CsAsH [C2/m], (010) surface, 11.3 Å film by DFT (PBEsol) -> electron affinity χ 1.73 eV
CuAgCo₆ [C2/m, no. 12], neutral silver on the cobalt site (next to 3 Ag, 8 Co and 1 Cu), 32-atom simulation cell by DFT (PBEsol) -> DOS within ~0.4 eV of EF 1.115 states/eV per atom, near-EF spin polarization -70.87 %, M_tot per cell 38.1 μB, largest on-site spin moment 1.710 μB